First-principles data

1. Sr3CrSbO7 (I4mm): r²SCAN+U distance between the nearest antimony and oxygen atoms 1.91 Å, distance between the nearest chromium and oxygen atoms 1.95 Å, distance between the nearest strontium and oxygen atoms 2.32 Å
2. LaSn2Te4 (Cmcm): r²SCAN+rVV10 distance between the nearest tin and tellurium atoms 3.01 Å, distance between the nearest lanthanum and tellurium atoms 3.18 Å
3. Ni2P5O16 (P2/c): r²SCAN+U distance between the nearest phosphorus and oxygen atoms 1.49 Å, distance between the nearest nickel and oxygen atoms 1.86 Å
4. MgCu9In2 (R-3m): r2SCAN Cu–Cu nearest-neighbor distance 2.45 Å, distance between the nearest copper and indium atoms 2.82 Å, distance between the nearest magnesium and copper atoms 2.86 Å
5. RbLiThO3 (Cmcm): r2SCAN distance between the nearest lithium and oxygen atoms 1.90 Å, distance between the nearest thorium and oxygen atoms 2.33 Å, distance between the nearest rubidium and oxygen atoms 3.06 Å
6. La2MgAl (P4/mmm): r2SCAN distance between the nearest lanthanum and aluminum atoms 3.29 Å, distance between the nearest lanthanum and magnesium atoms 3.47 Å
7. Ta5W4Fe (P4/mmm): r2SCAN distance between the nearest tantalum and iron atoms 2.72 Å, distance between the nearest tantalum and tungsten atoms 2.77 Å
8. Na3PaNp3S8 (R-3m): r2SCAN distance between the nearest protactinium and sulfur atoms 2.74 Å, distance between the nearest neptunium and sulfur atoms 2.82 Å, distance between the nearest sodium and sulfur atoms 2.96 Å
9. Ti3Ni4Sb4 (I-42m): r2SCAN distance between the nearest titanium and nickel atoms 2.47 Å, distance between the nearest nickel and antimony atoms 2.51 Å
10. Tl2S5 (P212121): r²SCAN+rVV10 S–S nearest-neighbor distance 2.05 Å, distance between the nearest thallium and sulfur atoms 3.03 Å
11. K3PrTb2O6 (C2/m): r2SCAN distance between the nearest terbium and oxygen atoms 2.33 Å, distance between the nearest praseodymium and oxygen atoms 2.42 Å, distance between the nearest potassium and oxygen atoms 2.75 Å
12. Sr2Co2O5 (P1): r²SCAN+U distance between the nearest cobalt and oxygen atoms 1.81 Å, distance between the nearest strontium and oxygen atoms 2.41 Å